DFT results

When BrClH2K4 [No. 10] (-3% biaxial strain in the (001) plane) is calculated with PET-OMat-S (machine-learned potential), the V/N is 28 Å³ per atom.
We ran HISS on Sc5Co4Ni [P4/mmm] (+2.4% uniaxial strain along [100], other dimensions held) and found that its density of electronic states g(E) within roughly 0.2 eV on either side of the Fermi level is 0.320 states/eV per atom, its spin polarisation near the Fermi level is 17.96 % and its maximum spin magnetic moment on a single atom is 1.593 Bohr magnetons.
When C2HfNbW [No. 160] is calculated with SevenNet-0 (machine-learned potential), the K_0 is 287 GPa.
We ran r2SCAN on BaCu2GeS4 [No. 152] (remark: without LO-TO splitting) and found that its highest Γ-point phonon frequency is 389 cm-1.